Computed values

compound, space group, case, functional, remark, result
(2×2) reconstruction of clean InP(111)A, -, "reaction H2O(g) → OH* + H* (dissociative adsorption; OH goes to the In atom and H to the P atom) at two bonded surface atoms (bare In and bare P), in-plane supercell area 1.80 nm²", HSE06-D3(BJ)//r²SCAN+rVV10, not checked against measurements, "precursor-state adsorption energy before reaction (negative = bound) -0.49 eV; energy of reaction, from isolated reactants to product -0.25 eV"
Ge, Fd-3m, "Te on Ge's site at the Lomer edge dislocation, Burgers vector 1/2⟨110⟩, line along ⟨110⟩, glide plane (001), core structure: 5/7 ring, one defect per 16.1 Å of line", HSE06 on r²SCAN geometries, the same calculation in r2SCAN missed its lab check in Si; an electronic state is unsure; the crystal between the cell's cores is strongly sheared, binding energy to the dislocation (positive = attractive) at a Fermi level 0.05 eV above the VBM 0.52 eV; binding energy to the dislocation (positive = attractive) at a Fermi level 0.14 eV above the VBM 0.61 eV
amorphous oxide with a metal composition of In:Ga:Zn = 3:2:1, -, "In atom (bonded to 6 O at 2.11 to 2.52 Å), quenched, defect-free, sample ID 3", r²SCAN with semicore states, "such values missed their lab check, which had only other elements; a learned potential made the glass", QCC C_Q for In-115 217 MHz
4H-SiC, P63mc, "vanadium (V, which isn't a vacancy) on Si's site next to interstitial F, in its lowest form at each charge", DD-r²SCAN, not checked against measurements, lowest eigenvalue of the elastic dipole tensor in charge state 0 (positive for lattice expansion) 14.3 eV; intermediate eigenvalue of the elastic dipole tensor in charge state 0 (positive for lattice expansion) 14.9 eV; maximum eigenvalue of the elastic dipole tensor P_ij for q = 0 (positive = expansive) 16.6 eV
"Al_3/β-Si3N4(10-10), NH2 density 4.5 nm⁻², NH density 4.5 nm⁻²", -, "lowest-energy isomer identified, without surface reaction", DFT-PBEsol, the same calculation in r2SCAN+rVV10 missed its lab check; may include a change of the surface itself; an atom lies within the surface; the flat form isn't level, energy to remove one atom from the cluster as an isolated adatom 1.90 eV
interstitial hydrogen in amorphous indium gallium oxide (In:Ga = 1:5), -, "q = +1, hydroxyl site: O coordinated by Ga (1.84 Å), Ga (1.89 Å), next O 1.52 Å away from H", DFT-r2SCAN, a learned potential made the glass; this method's wavenumbers just missed their lab check, O-H stretching vibration wavenumber without anharmonic correction 2541 1/cm; R_O-H 1.027 Å
monoclinic ZrO2, P2_1/c, "defect pair of an yttrium substitutional on zirconium and a tantalum substitutional on zirconium, charge -1, spin 1/2, about C1 symmetry, nucleus: Zr with 7 O at 2.01 to 2.31 Å, 3.93 Å from the atom with the most spin", DFT-HSE06, hardly checked against measurements for such a metal; the isotropic part lacks core polarization, ⁹¹Zr dipolar hyperfine term T (A∥ = a_iso + 2T) 0.91 MHz
"TiO2(001) (anatase, hydroxylated, terminal OH at 4.7 nm⁻²)", -, "C atom (in C5H5Mg; bonded to H, 2 C and Mg; one of 5 alike) of the adsorbed product of the step O-H* + MgCp2 → O-Mg(C5H5)* + CpH, adsorbed at a surface density of 0.78 × 10¹⁴ per cm²", HSE06 ΔSCF on r²SCAN+rVV10 geometries, "its lab check passed, but had no case like this; the real surface's full reconstruction is left out; the product may have lower forms", "E_B(C 1s) (adsorbate-free surface E_vac = 0, calibrated to one experimental line) 288.74 eV"